a tunnelling model on HSE06 with spin–orbit coupling gives the B-on-Si defect in atomic layer 3 (site 2, next to 4 Si atoms) of the Si/amorphous Ti0.33Si0.67 junction, sample 3 a log10 of the specific contact resistivity in Ω·cm² of -9.38.